- Nb_5 cluster on low-cristobalite SiO2(101) with 4.9 single silanol groups per square nanometre, minimum-energy surface-parallel geometry: r2SCAN+rVV10 (remark: may include a change of the surface itself; the flat form isn't level) min. d(Nb–Nb), intracluster 2.27 Å, shortest interatomic distance to O in the surface 2.33 Å, total Bader charge of the cluster 1.34 e, cluster net spin magnetic moment from Hirshfeld analysis 0.8 μ_B, metal–support adhesion energy of the whole cluster, with the free cluster held in its adsorbed shape (positive if bound) 3.23 eV